Computed values

r²SCAN+rVV10 gives lone Cd atom on substrate-free pristine single-layer graphene (at the relaxed adatom position) a Bader charge of Cd of 0.03 e, a Hirshfeld moment of Cd of 0.00 μB, a net spin moment of 0 μB and a shortest Cd-C distance of 3.62 Å.